crystal & space group & case & functional & computed E$_{g}$ [eV] & experimental value \\
\hline
LiI & Fm-3m & (110) surface, 17.0 Å film & DFT-PBEsol & 3.7 & bulk LiI (Fm-3m): band gap 5.9 eV \\